Calculated properties

Q: What does hybrid DFT (HSE06) give for V_Ti in anatase (titanium dioxide) (charge -3, spin 1/2, about C2v symmetry, nucleus: Ti with 6 O at 1.80 to 2.16 Å, 1.98 Å from the atom with the most spin, mean of 2 alike) (remark: this charge is never the stable one)?
A: The principal ⁴⁷Ti hyperfine value (smallest in size) is 4.19 MHz, the principal ⁴⁷Ti hyperfine value (middle in size) is 4.57 MHz, the principal ⁴⁷Ti hyperfine value (largest in size) is 4.80 MHz and the core-polarization part of the isotropic ⁴⁷Ti hyperfine coupling is -1.47 MHz.